trisilylamine adsorbed on bare amorphous InGaZnO4, coverage 0.86 per nm², reacted: split into Si3NH8 (on O and Zn) and H (on Ga), 1 Si-H bond opened by r2SCAN+rVV10 (remark: not checked against measurements; one small patch, and a learned potential made the glass; other products may be lower) => adsorption energy of the reacted state relative to the gas-phase molecule (negative if exothermic) -3.01 eV
H2S adsorbed at the bare TiN(111) surface terminated by Ti atoms, coverage 1.08 per nm², reacted: split into S (on Ti) and 2 × H (on Ti), 2 S-H bonds opened by vdW-DF2 (remark: the same calculation in r2SCAN+rVV10 missed its lab check; other products may be lower) => adsorption energy of the reacted state relative to the gas-phase molecule (negative if exothermic) -6.06 eV
Si(nPr)Cl3 adsorbed on amorphous Al2O3 with 7.2 OH per nm², coverage 0.90 per nm², reacted: split into SiC3H7Cl2 (on O) and Cl (unbound), 1 Si-Cl bond opened by RPBE-D3//r2SCAN+rVV10 (remark: not checked against measurements; one small patch, and a learned potential made the glass; the surface is metastable, as it has a lower form; other products may be lower) => adsorption energy of the reacted state relative to the gas-phase molecule (negative if exothermic) -1.32 eV
CO molecule adsorbed on an amorphous Si2N2O surface bearing 1.7 NH2, 3.4 OH and 3.4 NH per square nanometer, coverage 0.85 per nm², reacted: CH2NO (with NH2 from the surface, on Si) by r2SCAN+rVV10 (remark: not checked against measurements; one small patch, and a learned potential made the glass; the surface is metastable, as it has a lower form; other products may be lower) => adsorption energy of the reacted state relative to the gas-phase molecule (negative if exothermic) -0.39 eV
HNMe2 adsorbed on GaN(0001), with OH on three in four of the top Ga atoms and H2O on the rest, coverage 0.95 per nm², reacted: C2H8N (with H from the surface, unbound) by ωB97M-V//r2SCAN+rVV10 (remark: not checked against measurements; the slab has an unscreened polarization field; the surface is metastable, as it has a lower form; other products may be lower) => adsorption energy of the reacted state relative to the gas-phase molecule (negative if exothermic) -1.12 eV
H2O on clean AlN(10-10), coverage 1.08 per nm², reacted: split into OH (on Al) and H (on N), 1 O-H bond opened by HSE06-D3//r2SCAN+rVV10 (remark: not checked against measurements) => adsorption energy of the reacted state relative to the gas-phase molecule (negative if exothermic) -3.12 eV
H2S on the bare molybdenum (110) surface, coverage 0.89 per nm², reacted: split into S (on Mo) and 2 × H (on Mo), 2 S-H bonds opened by r2SCAN+rVV10 (remark: this method missed its lab check; other products may be lower) => adsorption energy of the reacted state relative to the gas-phase molecule (negative if exothermic) -4.90 eV
NH adsorbed on α-quartz SiO2(0001) with 9.7 geminal silanols per nm², coverage 0.70 per nm², reacted: NOH2 (with OH from the surface, on Si) by ωB97M-V//r2SCAN+rVV10 (remark: the same calculation in r2SCAN+rVV10 missed its lab check; other products may be lower) => adsorption energy of the reacted state relative to the gas-phase molecule (negative if exothermic) -1.38 eV
CF2 adsorbate on a fluorinated wurtzite-type ZnO(10-10) slab, 11.9 F atoms/nm², coverage 0.75 per nm², reacted: split into CF (on O and Zn) and F (on Zn), 1 C-F bond opened by HSE06-D3//r2SCAN+rVV10 (remark: not checked against measurements; the surface is metastable, as it has a lower form; other products may be lower) => adsorption energy of the reacted state relative to the gas-phase molecule (negative if exothermic) -2.02 eV
CF adsorbed on bare Ge(100), with buckled dimers (p(2×2)), coverage 0.78 per nm², reacted: its C on 2 Ge, inserted into a surface bond, and in the surface 1 Ge-Ge bond opened by ωB97M-V//r2SCAN+rVV10 (remark: the same calculation in r2SCAN+rVV10 missed its lab check; other products may be lower) => adsorption energy of the reacted state relative to the gas-phase molecule (negative if exothermic) -2.36 eV
Si0.5Ge0.5(100)-(2×1) with Cl-capped dimers (one Cl per dimer atom) and adsorbed O3, coverage 0.82 per nm², reacted: split into 2 × O (on Si) and O (on Ge and Si), 2 O-O bonds opened by ωB97M-V//r2SCAN+rVV10 (remark: not checked against measurements; one random arrangement of the alloy; other products may be lower) => adsorption energy of the reacted state relative to the gas-phase molecule (negative if exothermic) -13.25 eV
NH adsorbed on the hydroxylated anatase TiO2 (001) surface (4.7 terminal OH nm⁻²), coverage 0.78 per nm², reacted: NH2 (with H from the surface, on O) by rev-vdW-DF2//r2SCAN+rVV10 (remark: not checked against measurements; the real surface's reconstruction is left out; other products may be lower) => adsorption energy of the reacted state relative to the gas-phase molecule (negative if exothermic) -2.41 eV
SiMe2(NMe2)2 adsorbed on bare monoclinic HfO2(-111), coverage 0.76 per nm², reacted: split into SiC4H12N (on Hf and O) and C2H6N (on Hf), 1 Si-N bond opened by HSE06-D3//r2SCAN+rVV10 (remark: not checked against measurements; other products may be lower) => adsorption energy of the reacted state relative to the gas-phase molecule (negative if exothermic) -2.86 eV
F2 on the bare iridium (111) surface, coverage 0.98 per nm², reacted: split into 2 × F (on Ir), 1 F-F bond opened by RPBE (remark: the same calculation in r2SCAN+rVV10 missed its lab check) => adsorption energy of the reacted state relative to the gas-phase molecule (negative if exothermic) -4.36 eV
SiCl4 adsorbed on bare Rh(111), coverage 1.01 per nm², reacted: split into SiCl3 (on Rh) and Cl (on Rh), 1 Si-Cl bond opened by vdW-DF2 (remark: the same calculation in r2SCAN+rVV10 missed its lab check; other products may be lower) => adsorption energy of the reacted state relative to the gas-phase molecule (negative if exothermic) -1.57 eV
Cr(CO)6 adsorbed on Ru(0001), with a quarter layer of O in hcp hollows (2×2), coverage 0.99 per nm², reacted: split into CrC5O5 (on Ru) and CO (on Ru), 1 Cr-C bond opened by r2SCAN+rVV10 (remark: not checked against measurements; other products may be lower) => adsorption energy of the reacted state relative to the gas-phase molecule (negative if exothermic) -3.45 eV
F2 on amorphous Si3N4 (4.3 NH2 and 4.3 NH per nm²), coverage 0.86 per nm², reacted: split into 2 × F (on Si), 1 F-F bond opened by rev-vdW-DF2//r2SCAN+rVV10 (remark: not checked against measurements; one small patch, and a learned potential made the glass; the surface is metastable, as it has a lower form) => adsorption energy of the reacted state relative to the gas-phase molecule (negative if exothermic) -5.39 eV
SiMe3(NMe2) adsorbed on bare α-MoO3(010), coverage 0.77 per nm², reacted: split into SiC4H12N (on O) and CH3O (with O from the surface, unbound), 1 Si-C bond opened by HSE06-D3//r2SCAN+rVV10 (remark: not checked against measurements; other products may be lower) => adsorption energy of the reacted state relative to the gas-phase molecule (negative if exothermic) -1.22 eV
SiF2 adsorbed on Si(100)-(2×1) with one OH and one H per dimer, all OH on the same side of the row, coverage 0.85 per nm², reacted: SiOHF2 (with OH from the surface, on Si) by RPBE-D3//r2SCAN+rVV10 (remark: not checked against measurements; other products may be lower) => adsorption energy of the reacted state relative to the gas-phase molecule (negative if exothermic) -2.21 eV
B2H6 on the bare platinum (111) surface, coverage 0.94 per nm², reacted: split into B2H3 (on Pt) and 3 × H (on Pt), 4 B-H bonds opened by RPBE (remark: the same calculation in r2SCAN+rVV10 missed its lab check) => adsorption energy of the reacted state relative to the gas-phase molecule (negative if exothermic) -1.79 eV
SiH2(NEt2)2 adsorbed on bare CoSi2(111), ending in a Si-Co-Si trilayer, coverage 0.91 per nm², reacted: split into SiC8H21N2 (on Co and Si) and H (on Co), 1 Si-H bond opened by r2SCAN+rVV10 (remark: not checked against measurements; other products may be lower) => adsorption energy of the reacted state relative to the gas-phase molecule (negative if exothermic) -3.02 eV
B2H6 adsorbed on bare monoclinic ZrO2(-111), coverage 0.75 per nm², reacted: 1 of its B on 1 O, 3 of its H on 1 Zr, 1 of its B on 1 Zr, rearranged, and in the adsorbate 1 B-H bond opened by HSE06-D3//r2SCAN+rVV10 (remark: not checked against measurements; other products may be lower) => adsorption energy of the reacted state relative to the gas-phase molecule (negative if exothermic) -1.88 eV
COS adsorbed on bare NiAl(110), coverage 1.08 per nm², reacted: split into CO (on Ni) and S (on Al and Ni), 1 S-C bond opened by vdW-DF2 (remark: the same calculation in r2SCAN+rVV10 missed its lab check; other products may be lower) => adsorption energy of the reacted state relative to the gas-phase molecule (negative if exothermic) -1.68 eV
HCOOH adsorbed on bare cubic TaN(100), distorted, coverage 0.65 per nm², reacted: split into CHO2 (on Ta) and H (on N), 1 O-H bond opened by r2SCAN+rVV10 (remark: this method missed its lab check; the thin slab distorts; the surface is metastable, as it has a lower form; other products may be lower) => adsorption energy of the reacted state relative to the gas-phase molecule (negative if exothermic) -3.06 eV